Simulation summary

Calculations on wurtzite AlN with Zn on 8.33% of the cation sites and Si on 8.33% of the cation sites ((0001) film at +1% biaxial strain, one quasi-random Al40Zn4Si4N48 cell) with r2SCAN+rVV10 (remark: this method missed its lab check) yield an optical permittivity perpendicular to c of 4.36 and an optical permittivity along c of 4.55.

Calculations on wurtzite-structure AlN with 6.25% cation-site occupancy by hafnium and 2.08% charge-compensating metal-site vacancies ((0001) film, biaxial strain ε = +2%, one quasi-random cation arrangement in an Al44Hf3N48 cell) with r2SCAN+rVV10 (remark: this method missed its lab check) yield an optical permittivity perpendicular to c of 4.44 and an optical permittivity along c of 4.62.

With r2SCAN+rVV10, we obtain for wurtzite ZnO with 8.33% Be on the cation sublattice (relaxed lattice parameters and positions (zero stress), one Zn44Be4O48 SQS, no configurational averaging) (remark: this method missed its lab check) an optical permittivity perpendicular to c of 4.18 and an optical permittivity along c of 4.25.

With r²SCAN, we obtain for wurtzite AlN co-doped with Mg (8.33% of cation sites) and Hf (8.33% of cation sites) ((0001) film, biaxial strain ε = -3%, one quasi-random cation arrangement in an Al40Mg4Hf4N48 cell) (remark: the same calculation in r2SCAN+rVV10 missed its lab check) an optical permittivity perpendicular to c of 4.44 and an optical permittivity along c of 4.72.

Calculations on wurtzite GaN co-doped with Zn (16.7% of cation sites) and Ge (16.7% of cation sites) (relaxed lattice parameters and positions (zero stress), one Ga32Zn8Ge8N48 SQS, no configurational averaging) with r²SCAN (remark: the same calculation in r2SCAN+rVV10 missed its lab check) yield an optical permittivity perpendicular to c of 5.63 and an optical permittivity along c of 5.81.

With r2SCAN+rVV10, we obtain for wurtzite-structure Al0.75Sc0.25N with 18.8% cation-site occupancy by hafnium and 6.25% charge-compensating metal-site vacancies (relaxed lattice parameters and positions (zero stress), one Al24Sc12Hf9N48 SQS, no configurational averaging) (remark: this method missed its lab check) an optical permittivity perpendicular to c of 5.42 and an optical permittivity along c of 5.92.

With r²SCAN, we obtain for wurtzite GaN with 37.5% Sc on the cation sublattice (relaxed lattice parameters and positions (zero stress), one Ga30Sc18N48 SQS, no configurational averaging) (remark: the same calculation in r2SCAN+rVV10 missed its lab check) an optical permittivity perpendicular to c of 5.77 and an optical permittivity along c of 5.95.

With r²SCAN, we obtain for wurtzite GaN with Mg on 18.8% of the cation sites and compensating vacancies on 6.25% of the N sites (stress-free, one quasi-random Ga39Mg9N45 cell) (remark: the same calculation in r2SCAN+rVV10 missed its lab check) an optical permittivity perpendicular to c of 5.67 and an optical permittivity along c of 5.77.